DFT results

According to HSE06, tetragonal NbZr4C5 (I4/mmm) has a density of states within about 0.4 eV of the Fermi level of 0.167 states/eV per atom, a shear modulus (Hill average) of 200.1 GPa, a Young's modulus (Hill average) of 475.6 GPa, an elastic constant C11 of 513.4 GPa, an elastic constant C12 of 135.9 GPa and an elastic constant C13 of 110.5 GPa.

According to HSE06+D3(BJ), InGa3TeSe2S (Pm) has a computed band gap of 1.50 eV.

At the r2SCAN level, a (100) slab of tetragonal Al3Ti2 (I4/mmm) (4.2 Å film) shows a density of states within about 0.2 eV of the Fermi level of 0.958 states/eV per atom.

According to HSE06, tetragonal RhIr6V (P4/mmm) has a density of states within about 0.4 eV of the Fermi level of 0.687 states/eV per atom.

At the PBEsol level, a (001) slab of tetragonal SnCu4Au4 (I4/m) (8.7 Å film) shows a surface energy of 1.01 J/m².

At the PBEsol level, a (001) slab of tetragonal Ga6Ir4Y (I-42m) (4.6 Å film) shows a density of states within about 0.2 eV of the Fermi level of 0.662 states/eV per atom.

According to LDA, tetragonal Cu2Y2Mg (P4/mbm) has a density of states within about 0.4 eV of the Fermi level of 0.838 states/eV per atom.

According to PET-OMat-S (machine-learned potential), orthorhombic Ni6Pt5Co (Immm) has a bulk modulus of 202 GPa.

At the HSE06 level, neutral Al on the Sc site (Al_Sc) (site 2 of 2) in monoclinic AlSc4YN6 (P2/m) (24-atom cell) shows a computed widest gap near the Fermi level of 1.599 eV and a computed gap between filled and empty levels of 1.599 eV.

According to HSE06, F replacing O (F_O) in cubic Ni2Ti4O (Fd-3m) (1 in 4) has a density of states within about 0.4 eV of the Fermi level of 0.350 states/eV per atom, a spin polarisation near the Fermi level of 19.73 %, a net spin moment of the cell of 14.47 μB and a largest spin moment on one atom of 0.618 μB.

According to HISS, a neutral Te vacancy (site 2 of 9) in a sheet of Bi3InSb2Te9 (30-atom cell) has an ionization energy of 4.89 eV.

At the GW (G0W0@HSE06) level, 1T-titanium(IV) sulfide shows a computed widest gap near the Fermi level of 0.781 eV and a computed gap between filled and empty levels of 0.781 eV. When it is measured, the optical gap is 0.7 eV (C6 (CdI2 type), 298 K, near-stoichiometric, slightly Ti-rich).

According to LDA, Ti replacing Nb (Ti_Nb) in trigonal niobium(II) sulfide (NbS) (P-3m1) (1 in 18) (remark: doubtful: it includes the strain energy of another functional's geometry) has a substitution energy of -1.05 eV.

According to r2SCAN, tetragonal Pt2MnSc (P4/mmm) has a density of states within about 0.4 eV of the Fermi level of 0.340 states/eV per atom, a spin polarisation near the Fermi level of -58.88 % and a largest spin moment on one atom of 4.022 μB.

At the r²SCAN+SOC level, the (10-10) surface of Hf3Cu4Si2 (P-62m) (21.6 Å film) shows a density of states within about 0.2 eV of the Fermi level of 0.407 states/eV per atom.

At the TASK level, the (11-20) surface of SrPdF6 (R-3m) (10.9 Å film) shows an electron affinity of 6.57 eV.